{"compound": "amorphous InGaZnO4 (cooled at 3 K/ps)", "system": "In atom (bonded to 5 O at 2.06 to 2.20 Å), defect-free, quenched sample 3", "method": "LAK on r2SCAN geometries", "remark": "such values missed their lab check, which had only other elements; a learned potential made the glass", "quadrupole coupling C_Q of ¹¹⁵In [MHz]": -252}